- amorphous In-Ga-Zn oxide (In:Ga:Zn = 3:1:2), In atom (bonded to 5 O; 3.73 Å from the defect) at an O vacancy (charge +2; the missing O was bonded to 3 In and 1 Ga; nearest metals Ga at 2.2 Å, In at 2.3 Å, In at 2.4 Å, In at 2.5 Å and Zn at 3.2 Å): r²SCAN (remark: not checked against measurements; a learned potential made the glass; without the cell's charged background, about 0.2 eV higher per unit of positive charge; with the core hole its sign may differ) ΔEB(In 1s, initial state) with respect to the pristine-film In average 0.33 eV, ΔEB(In 1s, initial state) with respect to the same site in the defect-free cell 0.07 eV
- Rh atom inserted into amorphous W4N, relaxation started from the biggest holes in the network, averaged over sites: r²SCAN (remark: this method missed its lab check; a learned potential made the glass; single hops understate the barrier to diffusion) single-hop diffusion barrier, easiest hop 1.98 eV, solution energy at the easiest hop's saddle against bulk Rh 2.36 eV